Computed values

Q: What does r²SCAN+rVV10 give for ZnRh2Te4 (Fd-3m)?
A: The electron density of states mass is 2.6 m_e, the effective density of conduction states at 300 K is 1.1e+20 per cm³, the distance to the next conduction band is 0.00 eV, the hole mass is 1.9 m_e, the hole density of states mass is 4.7 m_e and the effective density of valence states at 300 K is 2.6e+20 per cm³.

Task: estimate the r²SCAN+rVV10 result for C16H12CuN8 (C2/c).
Answer: electron density of states mass 14 m_e, effective density of conduction states at 300 K 1.3e+21 per cm³, distance to the next conduction band of its spin 0.00 eV, distance to the conduction bottom of the other spin 1.69 eV, hole mass 19 m_e and hole density of states mass 6.4 m_e

Q: What does r²SCAN+rVV10 give for UHSeBr (R3m)?
A: The electron density of states mass is 2.6 m_e, the effective density of conduction states at 300 K is 1.1e+20 per cm³, the distance to the next conduction band of its spin is 0.90 eV, the distance to the conduction bottom of the other spin is 1.38 eV, the hole mass is 5.3 m_e and the hole density of states mass is 6.7 m_e.

Task: estimate the r²SCAN+rVV10 result for Ba2N2Te (C2/m).
Answer: electron density of states mass 1.3 m_e, effective density of conduction states at 300 K 3.7e+19 per cm³, distance to the next conduction band of its spin 0.35 eV, hole mass 4.7 m_e, hole density of states mass 7.6 m_e and effective density of valence states at 300 K 5.3e+20 per cm³

Q: What does r²SCAN+U give for V3O5F (P-1)?
A: The electron density of states mass is 2.8 m_e, the effective density of conduction states at 300 K is 1.2e+20 per cm³, the distance to the next conduction band of its spin is 0.01 eV, the distance to the conduction bottom of the other spin is 1.08 eV, the hole mass is 2.1 m_e and the hole density of states mass is 3.3 m_e.

Task: estimate the r²SCAN+rVV10 result for Tl2CeS3 (C2/m).
Answer: electron density of states mass 19 m_e, effective density of conduction states at 300 K 2.1e+21 per cm³, distance to the next conduction band 0.00 eV, hole mass 0.77 m_e, hole density of states mass 1.2 m_e and effective density of valence states at 300 K 3.4e+19 per cm³

Task: estimate the r²SCAN+U result for ZrVO4 (Cmmm).
Answer: electron density of states mass 2.5 m_e, effective density of conduction states at 300 K 9.9e+19 per cm³, distance to the next conduction band of its spin 0.00 eV, hole mass 2.2 m_e, hole density of states mass 7.9 m_e and effective density of valence states at 300 K 5.5e+20 per cm³

Q: What does r²SCAN+rVV10 give for Cs2Mo2O7 (C2/m)?
A: The electron density of states mass is 4.9 m_e, the effective density of conduction states at 300 K is 2.7e+20 per cm³, the distance to the next conduction band is 0.05 eV, the hole mass is 4.3 m_e, the hole density of states mass is 6.6 m_e and the effective density of valence states at 300 K is 4.3e+20 per cm³.